SbAsTe3 in P1 was studied in HSE06 (remark: doubtful: it includes the strain energy of another functional's geometry), where its energy relative to the P21/m order equals -12.04 meV/atom.
Mo2SSe3 in Pmn2_1, orthorhombic was studied in rev-vdW-DF2, where its energy relative to the P21/m order equals 0.143 meV/atom.
Within r2SCAN+D3(BJ), AgAuS in C2/c, monoclinic (remark: doubtful: the cells may differ in a second way, such as a distortion that only some of them made, so their differences needn't come from the stated change) is found to have an energy relative to the P21/m order of 6.873 meV/atom.